HCl-mediated Si–Ge bond scission in the SiGe model cluster Si(GeH3)(OH)2-GeH3 in water, 3 additional explicit water molecules, 1 M preassociated etchant, direct pathway without adduct formation by LC-ωPBE-D3(BJ)/SMD//B3LYP-D4 (remark: this method missed its lab check) -> ΔG of the reactant complex vs. separated reactants (25 °C) 13.8 kJ/mol, free energy ΔG at 25 °C of the first activated complex, in which Si-Cl forms as Si-Ge breaks, taking the separated reactants as zero 110.2 kJ/mol, Gibbs free energy change from the separated reactants to the bond-cleaved intermediate bearing a new group on the central atom at 25 °C 90.8 kJ/mol, TS2 free energy vs. free reactants (2 H transfers, 25 °C) 89.6 kJ/mol, Gibbs free energy of the product complex relative to the separated reactants at 25 °C -54.9 kJ/mol
H3PO4-mediated Ge–O bond scission in the GeO2 model cluster Ge(OH)F2-OGe(OH)3 in water, 3 additional explicit water molecules, 1 M etchant, associative mechanism by ωB97M-V/C-PCM//B3LYP-D4 (remark: this method missed its lab check) -> ΔG of the reactant complex vs. separated reactants (25 °C) 10.5 kJ/mol, G_rel of the 1st TS (forming Ge–O bond, 25 °C, zero at separated reactants) 7.9 kJ/mol, free energy of intermediate 1 (adduct) at 25 °C with respect to the separated reactants -13.2 kJ/mol, relative free energy of TS2 at 25 °C (Ge-O bond formation, separated reactants taken as zero) -5.1 kJ/mol, Gibbs energy ΔG of the 2nd intermediate (addition complex) relative to the infinitely separated reactants at 25 °C -10.4 kJ/mol, TS3 free energy referenced to the free reactants (H transfer, 25 °C) 4.5 kJ/mol
the aqueous cleavage of the Si-Si bond of SiH2(OH)-SiH2OH (a cluster model of silicon) by HF2⁻, 3 further explicit waters, etchant at 1 mol/L, associative path by ωB97M-V/SMD//B3LYP-D4 (remark: this method missed its lab check) -> ΔG of the reactant complex vs. separated reactants (25 °C) 13.4 kJ/mol, Gibbs activation energy ΔG‡ of TS1 measured from the separate reactants (2 H transfers with formation of the Si-F bond, 25 °C) 47.1 kJ/mol, free energy of intermediate 1 (adduct) at 25 °C with respect to the separated reactants 24.3 kJ/mol, Gibbs free energy ΔG at 25 °C of the second transition state, in which the Si–Si bond breaks, referenced to infinitely separated reactants 67.6 kJ/mol, Gibbs energy of the 2nd intermediate with respect to the infinitely separated reactants at 25 °C (bond ruptured, new group attached to the centre) 50.9 kJ/mol, Gibbs free energy of the product complex relative to the separated reactants at 25 °C -132.3 kJ/mol
Si–Si scission by HF2⁻(aq) at SiHF-Si in a Si(100) cluster model (edge site, H-terminated Si10 cage), 3 additional explicit water molecules, 1 M etchant, associative mechanism by LC-ωPBE-D3(BJ)/SMD//B3LYP-D4 (remark: this method missed its lab check) -> ΔG of the reactant complex vs. separated reactants (25 °C) 24.9 kJ/mol, ΔG(INT) vs. separated reactants (adduct, 25 °C) 17.1 kJ/mol, Gibbs energy of the second transition state relative to the separated reactants (Si-F forms, Si-Si breaks and 2 H transfers, 25 °C) 90.6 kJ/mol, Gibbs free energy of the product complex relative to the separated reactants at 25 °C -69.7 kJ/mol
the aqueous cleavage of the Si-N bond of Si(NH2)2(OH)-NHSiH3 (a cluster model of silicon nitride) by water (helped by H3PO4), 3 further explicit waters, etchant at 1 mol/L, associative path by ωB97M-V/SMD//B3LYP-D4 (remark: this method missed its lab check) -> ΔG of the reactant complex vs. separated reactants (25 °C) -6.7 kJ/mol, free energy of intermediate 1 (adduct) at 25 °C with respect to the separated reactants -41.3 kJ/mol, TS2 free energy vs. free reactants (2 H transfers, 25 °C) -24.1 kJ/mol, Gibbs energy ΔG of the 2nd intermediate (addition complex) relative to the infinitely separated reactants at 25 °C -60.5 kJ/mol, Gibbs free energy of TS3 (Si-O bond formation) relative to the separated reactants at 25 °C -27.0 kJ/mol, Gibbs free energy of the third intermediate (adduct) relative to the separated reactants at 25 °C -36.8 kJ/mol
aqueous oxidation of the Si-H bond of Si(OSiH3)3-H (a cluster model of silicon's native oxide) by H2O2 with H3O⁺, stepwise oxidation mechanism, with 3 additional explicit waters, etchant as a preformed complex at 1 M by ωB97M-V/C-PCM//B3LYP-D4 (remark: this method missed its lab check) -> ΔG of the reactant complex vs. separated reactants (25 °C) 26.5 kJ/mol, Gibbs activation energy ΔG‡ of TS1 measured from the separate reactants (2 H transfers with formation of the Si-O bond, 25 °C) 91.5 kJ/mol, ΔG(INT) vs. separated reactants (adduct, 25 °C) 76.0 kJ/mol, Gibbs energy of the second transition state relative to the separated reactants (H-O forms, Si-H breaks, O-O breaks and 2 H transfers, 25 °C) 123.8 kJ/mol, Gibbs free energy of the product complex relative to the separated reactants at 25 °C -440.6 kJ/mol
aqueous scission of the yttrium–oxygen bond in Y(OH)F(H2O)-OY(OH)2(H2O) (a molecular model for Y2O3) by HF in the presence of H3O⁺, extra explicit H2O: 3, etchant: 1 mol/L, preassociated, pathway: metal binds incoming ligand first by PBE0-D3(BJ)/SMD//B3LYP-D4 (remark: this method missed its lab check; includes the metal's uptake of water; the metal may hold too few waters; forms with a further bridge, which can be much lower, were left out) -> ΔG of the reactant complex vs. separated reactants (25 °C) -158.8 kJ/mol, G_rel of the 1st TS (forming Y–F bond, 25 °C, zero at separated reactants) -151.9 kJ/mol, G(intermediate) − G(separated reactants) at 25 °C (bond intact, new non-aqua ligand on the metal) -201.5 kJ/mol, Gibbs free energy of the product complex relative to the separated reactants at 25 °C -161.8 kJ/mol
Si–C bond cleavage by aqueous HF2⁻ in the low-k organosilicate cluster model SiF3-CH3, 4 additional explicit water molecules, 1 M etchant, associative mechanism by PBE0-D3(BJ)/SMD//B3LYP-D4 (remark: this method missed its lab check) -> ΔG of the reactant complex vs. separated reactants (25 °C) 28.6 kJ/mol, G_rel of the 1st TS (forming Si–F bond, 25 °C, zero at separated reactants) 40.5 kJ/mol, free energy of intermediate 1 (adduct) at 25 °C with respect to the separated reactants 6.1 kJ/mol, Gibbs energy change from the separated reactants to transition state 2 (formation of the Si–F bond accompanied by hydrogen transfer) at 25 °C 39.5 kJ/mol, Gibbs energy ΔG of the 2nd intermediate (addition complex) relative to the infinitely separated reactants at 25 °C 33.8 kJ/mol, Gibbs energy of the third transition state relative to the separated reactants (Si-C breaks and 3 H transfers, 25 °C) 115.2 kJ/mol
the aqueous cleavage of the Si-C bond of Si(OSiH3)2(OH)-CH3 (a cluster model of a low-k organosilicate) by F⁻, 3 further explicit waters, etchant at 1 mol/L, associative path by LC-ωPBE-D3(BJ)/SMD//B3LYP-D4 (remark: this method missed its lab check) -> ΔG of the reactant complex vs. separated reactants (25 °C) 32.8 kJ/mol, G_rel of the 1st TS (forming Si–F bond, 25 °C, zero at separated reactants) 68.2 kJ/mol, ΔG(INT) vs. separated reactants (adduct, 25 °C) 55.9 kJ/mol, Gibbs free energy of TS2 (Si–C bond cleavage with H transfer) relative to the separated reactants at 25 °C 184.7 kJ/mol, Gibbs free energy of the product complex relative to the separated reactants at 25 °C -45.7 kJ/mol
aqueous cleavage of the Sn-O bond of Sn(OH)3-OSn(OH)2CH3 (a cluster model of a tin-oxo resist) by water, hydrolytic cleavage in neat water with 3 additional explicit waters by ωB97M-V/SMD//B3LYP-D4 (remark: this method missed its lab check; includes the metal's uptake of water; the metal may hold too few waters; forms with a further bridge, which can be much lower, were left out) -> ΔG of the reactant complex vs. separated reactants (25 °C) -49.7 kJ/mol, free energy change from the separate reactants to the Sn-O bond-breaking transition state at 25 °C -8.9 kJ/mol, Gibbs free energy of the product complex relative to the separated reactants at 25 °C -13.2 kJ/mol
cleavage of the B–N bond by aqueous F⁻ in the B(OH)2-NHSiH3 cluster model of SiBN, 3 additional explicit water molecules, 1 M etchant, associative mechanism by ωB97M-V/SMD//B3LYP-D4 (remark: this method missed its lab check) -> ΔG of the reactant complex vs. separated reactants (25 °C) 20.7 kJ/mol, G_rel of the 1st TS (forming B–F bond, 25 °C, zero at separated reactants) 59.2 kJ/mol, free energy of intermediate 1 (adduct) at 25 °C with respect to the separated reactants 42.4 kJ/mol, Gibbs energy ΔG of the 2nd intermediate (addition complex) relative to the infinitely separated reactants at 25 °C 68.8 kJ/mol, TS3 free energy referenced to the free reactants (H transfer, 25 °C) 72.5 kJ/mol, Gibbs free energy of the third intermediate (adduct) relative to the separated reactants at 25 °C 66.8 kJ/mol
hydrolytic cleavage of the indium–phosphorus bond of the InP model compound In(OH)2(H2O)-PH2 by H2O in an aqueous medium, hydrolytic cleavage in neat water with 2 additional explicit waters by PBE0-D3(BJ)/SMD//B3LYP-D4 (remark: this method missed its lab check; includes the metal's uptake of water; the metal may hold too few waters) -> ΔG of the reactant complex vs. separated reactants (25 °C) -10.7 kJ/mol, relative Gibbs free energy of transition state 1 (H transfer, 25 °C, separated reactants = 0) 72.6 kJ/mol, G_rel of the intermediate (bond retained, no new ligand but H₂O on the metal, T = 25 °C, isolated reactants as zero) 35.9 kJ/mol, Gibbs free energy of TS2 (In–P bond cleavage) relative to the separated reactants at 25 °C 49.5 kJ/mol, Gibbs free energy of the product complex relative to the separated reactants at 25 °C 45.7 kJ/mol
the aqueous cleavage of the Si-O bond of Si(OH)3-OSiH3 (a cluster model of SiO2) by F⁻, 3 further explicit waters, etchant at 1 mol/L, associative path by DLPNO-CCSD(T)/CBS//B3LYP-D4 plus ωB97M-V/SMD solvation (remark: this method missed its lab check) -> ΔG of the reactant complex vs. separated reactants (25 °C) 14.2 kJ/mol, G_rel of the 1st TS (forming Si–F bond, 25 °C, zero at separated reactants) 38.5 kJ/mol, ΔG(INT) vs. separated reactants (adduct, 25 °C) 25.7 kJ/mol, Gibbs free energy of TS2 (Si–O bond cleavage) relative to the separated reactants at 25 °C 59.6 kJ/mol, Gibbs free energy of the product complex relative to the separated reactants at 25 °C 26.8 kJ/mol
aqueous cleavage of the Si-Si bond of Si(OH)-Si under the dimer of a nine-atom cage cut from Si(100) and capped with H (a cluster model of silicon) by HF, 3 additional explicit water molecules, 1 M etchant, associative mechanism by ωB97M-V/SMD//B3LYP-D4 (remark: this method missed its lab check) -> ΔG of the reactant complex vs. separated reactants (25 °C) 18.8 kJ/mol, free energy of intermediate 1 (adduct) at 25 °C with respect to the separated reactants 54.2 kJ/mol, Gibbs free energy ΔG at 25 °C of the second transition state, in which the Si–Si bond breaks, referenced to infinitely separated reactants 72.8 kJ/mol, Gibbs energy of the 2nd intermediate with respect to the infinitely separated reactants at 25 °C (bond ruptured, new group attached to the centre) 65.3 kJ/mol, Gibbs free energy change at 25 °C from the separated reactants to the third transition state (2 H transfers) 67.9 kJ/mol, Gibbs free energy of the product complex relative to the separated reactants at 25 °C -83.6 kJ/mol
Si–N bond cleavage by HF together with H3O⁺ in the silicon nitride cluster model Si(OH)3-N(SiH3)2 in aqueous solution, reactants plus 3 explicit H2O, preformed etchant complex conc. 1 M, associative mechanism by LC-ωPBE-D3(BJ)/SMD//B3LYP-D4 (remark: this method missed its lab check) -> ΔG of the reactant complex vs. separated reactants (25 °C) 26.9 kJ/mol, Gibbs activation energy ΔG‡ of TS1 measured from the separate reactants (2 H transfers with formation of the Si-F bond, 25 °C) 57.3 kJ/mol, ΔG(INT) vs. separated reactants (adduct, 25 °C) 3.3 kJ/mol, Gibbs free energy of TS2 (Si–N bond cleavage) relative to the separated reactants at 25 °C 22.1 kJ/mol, Gibbs free energy of the product complex relative to the separated reactants at 25 °C -25.2 kJ/mol
the aqueous oxidation of the Si-Si bond of Si(OH)-Si under the dimer of a nine-atom cage cut from Si(100) and capped with H (a cluster model of silicon) by peracetic acid, 3 further explicit waters, etchant at 1 mol/L, multistep oxidation by ωB97M-V/SMD//B3LYP-D4 (remark: this method missed its lab check) -> ΔG of the reactant complex vs. separated reactants (25 °C) 14.3 kJ/mol, Gibbs activation energy ΔG‡ of TS1 measured from the separate reactants (2 H transfers with formation of the Si-O bond, 25 °C) 78.4 kJ/mol, ΔG(INT) vs. separated reactants (adduct, 25 °C) 72.1 kJ/mol, Gibbs free energy of TS2 (Si–O bond formation, Si–Si and O–O bond cleavage) relative to the separated reactants at 25 °C 78.2 kJ/mol, Gibbs free energy of the product complex relative to the separated reactants at 25 °C -499.2 kJ/mol
aqueous cleavage of the Si-O bond of Si(OH)3-OAs(OH)2 (a cluster model of arsenic-doped oxide) by water, associative pathway in pure water, 3 extra explicit H2O by ωB97M-V/SMD//B3LYP-D4 (remark: this method missed its lab check) -> ΔG of the reactant complex vs. separated reactants (25 °C) 4.4 kJ/mol, G_rel of the 1st TS (forming Si–O bond, 25 °C, zero at separated reactants) 51.6 kJ/mol, free energy of intermediate 1 (adduct) at 25 °C with respect to the separated reactants 49.7 kJ/mol, Gibbs energy ΔG of the 2nd intermediate (addition complex) relative to the infinitely separated reactants at 25 °C 79.5 kJ/mol, ΔG(isolated reactants → TS3) at 25 °C with Si-O bond breaking and H transfer in TS3 80.5 kJ/mol, Gibbs free energy of the product complex relative to the separated reactants at 25 °C 13.6 kJ/mol
splitting of the Ge-Ge bond by HF under aqueous conditions in the Ge(GeH3)2(OH)-GeH3 cluster representing germanium, 1 M etchant, +3 explicit H2O, direct reaction, no adduct formed by r²SCAN-D4/SMD//B3LYP-D4 (remark: this method missed its lab check) -> ΔG of the reactant complex vs. separated reactants (25 °C) 12.4 kJ/mol, Gibbs energy of the first transition state relative to the separated reactants (Ge-F forms, Ge-Ge breaks and 2 H transfers, 25 °C) 130.8 kJ/mol, Gibbs free energy change from the separated reactants to the bond-cleaved intermediate bearing a new group on the central atom at 25 °C 123.4 kJ/mol, Gibbs free energy of the product complex relative to the separated reactants at 25 °C 10.9 kJ/mol
Ge–Ge bond-breaking reaction of F⁻ with GeH(GeH3)(SiH3)-GeH3, a cluster model for SiGe, in water, 1 M etchant, +3 explicit H2O, direct reaction, no adduct formed by r²SCAN-D4/SMD//B3LYP-D4 (remark: this method missed its lab check) -> ΔG of the reactant complex vs. separated reactants (25 °C) 33.2 kJ/mol, Gibbs free energy change from the separated reactants to the bond-cleaved intermediate bearing a new group on the central atom at 25 °C 139.2 kJ/mol, Gibbs energy change from the separated reactants to transition state 2 (formation of the Ge–O bond accompanied by hydrogen transfer) at 25 °C 153.7 kJ/mol, Gibbs free energy of the product complex relative to the separated reactants at 25 °C 76.8 kJ/mol
aqueous cleavage of the Si-O bond of SiF2-O in the ring SiF2O(SiH2O)4 (a cluster model of SiO2) by water, associative pathway in pure water, 3 extra explicit H2O by ωB97M-V/SMD//B3LYP-D4 (remark: this method missed its lab check) -> ΔG of the reactant complex vs. separated reactants (25 °C) 19.2 kJ/mol, G_rel of the 1st TS (forming Si–O bond, 25 °C, zero at separated reactants) 36.9 kJ/mol, free energy of intermediate 1 (adduct) at 25 °C with respect to the separated reactants 18.7 kJ/mol, Gibbs energy ΔG of the 2nd intermediate (addition complex) relative to the infinitely separated reactants at 25 °C 32.9 kJ/mol, Gibbs free energy of the third intermediate (adduct) relative to the separated reactants at 25 °C 41.0 kJ/mol, Gibbs free energy of the product complex relative to the separated reactants at 25 °C 26.1 kJ/mol
acidic Sc–N hydrolysis (cluster: Sc(OH)2(H2O)-NHSc(OH)2(H2O), model for: ScN, etchant: aq. H3O⁺), with 3 extra water molecules treated explicitly, 1 mol L⁻¹ etchant, via hydrolysis by r²SCAN-D4/SMD//B3LYP-D4 (remark: this method missed its lab check; includes the metal's uptake of water; the metal may hold too few waters; forms with a further bridge, which can be much lower, were left out) -> ΔG of the reactant complex vs. separated reactants (25 °C) -102.8 kJ/mol, Gibbs energy of the transition state relative to the separated reactants (Sc-N breaks and H transfer, 25 °C) -51.3 kJ/mol, Gibbs free energy of the product complex relative to the separated reactants at 25 °C -147.4 kJ/mol
F⁻-induced Ge-Ge bond breaking in GeH(OH)2-GeH3 (a germanium cluster model) in water, 3 additional explicit water molecules, 1 M etchant, associative mechanism by PBE0-D3(BJ)/SMD//B3LYP-D4 (remark: this method missed its lab check) -> ΔG of the reactant complex vs. separated reactants (25 °C) 24.8 kJ/mol, free energy of intermediate 1 (adduct) at 25 °C with respect to the separated reactants 49.0 kJ/mol, Gibbs free energy ΔG at 25 °C of the second transition state, in which the Ge–Ge bond breaks, referenced to infinitely separated reactants 111.6 kJ/mol, Gibbs energy of the 2nd intermediate with respect to the infinitely separated reactants at 25 °C (bond ruptured, new group attached to the centre) 107.5 kJ/mol, Gibbs free energy of TS3 (Ge-O bond formation) relative to the separated reactants at 25 °C 116.5 kJ/mol, free-energy change for forming the third intermediate (cleaved bond, new group at the reaction centre) from the separated reactants at 25 °C 111.4 kJ/mol
Si–Ge bond cleavage in Si(GeH3)(OH)2-GeH3 (a cluster model of SiGe) by HF2⁻ in aqueous solution, 3 additional explicit water molecules, 1 M etchant, associative mechanism by DLPNO-CCSD(T)/CBS//B3LYP-D4 plus ωB97M-V/SMD solvation (remark: this method missed its lab check) -> ΔG of the reactant complex vs. separated reactants (25 °C) 18.0 kJ/mol, G_rel of the 1st TS (forming Si–F bond, 25 °C, zero at separated reactants) 59.7 kJ/mol, free energy of intermediate 1 (adduct) at 25 °C with respect to the separated reactants 41.0 kJ/mol, Gibbs free energy of TS2 (Si–Ge bond cleavage) relative to the separated reactants at 25 °C 40.1 kJ/mol, Gibbs energy of the 2nd intermediate with respect to the infinitely separated reactants at 25 °C (bond ruptured, new group attached to the centre) 18.7 kJ/mol, TS3 free energy referenced to the free reactants (H transfer, 25 °C) 41.3 kJ/mol
aqueous cleavage of the Ge-Ge bond of Ge(OGeH3)3-GeH3 (a cluster model of germanium under its native oxide) by water, associative pathway in pure water, 3 extra explicit H2O by PBE0-D3(BJ)/SMD//B3LYP-D4 (remark: this method missed its lab check) -> ΔG of the reactant complex vs. separated reactants (25 °C) 8.8 kJ/mol, free energy of intermediate 1 (adduct) at 25 °C with respect to the separated reactants 87.3 kJ/mol, Gibbs free energy ΔG at 25 °C of the second transition state, in which the Ge–Ge bond breaks, referenced to infinitely separated reactants 150.2 kJ/mol, Gibbs energy of the 2nd intermediate with respect to the infinitely separated reactants at 25 °C (bond ruptured, new group attached to the centre) 130.9 kJ/mol, Gibbs free energy change at 25 °C from the separated reactants to the third transition state (2 H transfers) 134.5 kJ/mol, Gibbs free energy of the product complex relative to the separated reactants at 25 °C 17.8 kJ/mol